First-principles data

compound  space group  system  functional  atomic volume [Å³/atom]
Mg<sub>2</sub>Zn<sub>3</sub>O<sub>5</sub>  Imm2  -  DFT-PBEsol  12
Zn<sub>2</sub>SSe  Cm  -1% [100] uniaxial strain  Stillinger-Weber (force field)  21